DFT results

- amorphous multicomponent oxide with In, Ga and Zn cations in a mole ratio of 1:3:2, In atom (bonded to 6 O; 3.99 Å from the defect) at interstitial H (charge -1; as H on metal; nearest metals Zn at 1.7 Å, Zn at 1.7 Å, Ga at 2.6 Å, Ga at 3.0 Å and Zn at 3.6 Å): LAK on r2SCAN geometries (remark: such values missed their lab check, which had only other elements; a learned potential made the glass; usually not the lowest form at this charge; the sign means little, as η is near 1) nuclear quadrupole interaction constant C_Q(¹¹⁵In) -68 MHz